Calculated properties

- gaseous InH3, name: indium trihydride: ωB97X-D3(BJ) harmonic vibrational wavenumber (mode 1 of 6, in increasing order) 625 1/cm, harmonic vibrational wavenumber (mode 2 of 6, in increasing order) 625 1/cm, harmonic vibrational wavenumber (mode 3 of 6, in increasing order) 636 1/cm, harmonic vibrational wavenumber (mode 4 of 6, in increasing order) 1851 1/cm, harmonic vibrational wavenumber (mode 5 of 6, in increasing order) 1851 1/cm, harmonic vibrational wavenumber (mode 6 of 6, in increasing order) 1872 1/cm
- otherwise H-covered Ge(110), band of the Ge-H stretch of GeH bonded to three Ge (2 modes per cell) at the reacting site after the step PH3(g) → PH2* + H* (at two bonded surface atoms (bare Ge and bare Ge)), 1.4 nm² cell: r2SCAN+rVV10 (remark: the product may have lower forms) intensity-weighted mean harmonic frequency 2047 1/cm, band position with Morse anharmonic correction 1966 1/cm, vibrational wavenumber in the harmonic approximation with hydrogen exchanged for deuterium 1457 1/cm
- Si(001)-(2×1) surface terminated with hydrogen except at the reaction site, band of the antisymmetric Ge-H stretch of GeH3 bonded to Ge (4 modes per cell) at the reacting site after the step Ge2H6(g) → GeH3* + GeH3* (at neighbouring atoms of two dimers in one row (bare Ge and bare Ge)), 2.4 nm² surface cell: PBEsol (remark: the product may have lower forms) intensity-weighted mean harmonic frequency 2081 1/cm
- β-Si3N4 in P63/m, interstitial H next to interstitial O, charge +1, C1 symmetry, local vibrational mode: the highest of 2, mainly a stretch of O-H: PBEsol at r2SCAN's lattice harmonic frequency 3245 1/cm
- hydroxylated m-HfO2(-111) surface (OH coverage: 2.3 nm⁻² terminal, 2.3 nm⁻² bridging), band of the skeletal bend at C bonded to Mo and O (mixed with the skeletal bend at Mo bonded to five C and O; skeletal bend at O bonded to C and Hf; the 3rd highest in wavenumber of 3 such; 4 modes per cell) at the reacting site after the step Mo(CO)6 → Mo(CO)5* + CO, 1.3 nm² surface cell: r2SCAN+rVV10 (remark: such values missed their lab check in r2SCAN+rVV10; the product may have lower forms) intensity-weighted mean harmonic frequency 379 1/cm, vibrational wavenumber in the harmonic approximation with hydrogen exchanged for deuterium 378 1/cm
- low quartz (SiO2), C replacing Si next to N replacing O, charge 0, C1 symmetry, local vibrational mode: the highest of 4, in a phonon gap: r2SCAN (remark: its lab check passed, but had no case like this) harmonic frequency 986 1/cm, harmonic vibrational wavenumber after ¹²C → ¹³C isotopic substitution of the defect's C 969 1/cm, ¹⁸O-labelled mode wavenumber in the harmonic approximation (label replacing one ¹⁶O at 1.40 Å from the C of the defect) 981 1/cm
- bare (0001)-oriented Ru, band of the up-and-down vibration of H bonded to three Ru (one mode per cell) at the reacting site before the step NMe2* + H* → HNMe2 (earlier: HNMe2 dissociates at a bond to H), 1.0 nm² surface cell: r2SCAN+rVV10 (remark: such values missed their lab check in r2SCAN+rVV10) harmonic vibrational frequency 1129 1/cm, vibrational wavenumber in the harmonic approximation with hydrogen exchanged for deuterium 800 1/cm
- α-Al2O3, interstitial H next to interstitial H, charge 0, Ci symmetry, local vibrational mode: the 5th highest of 5, mainly a rattling of the whole H2 molecule: r2SCAN harmonic frequency 1142 1/cm